When Mg3STe2 [I-4m2] is calculated with PBEsol, the calculated minimum direct energy gap is 2.018 eV.